Computed values

formula	system	theory	remark	change in E_ads with respect to the pristine surface (positive = less strongly bound) [eV]
AlH3(N(CH3)3) adsorbed on Mo(110) precovered with 3.6 N(CH3)2 per nm²	supercell area of 1.12 nm²	rev-vdW-DF2	this method missed its lab check on clean surfaces; the layer rearranges into a higher form than its reference, and a lower one may exist; it may split as it lands; an adsorbed state may be short-lived	1.29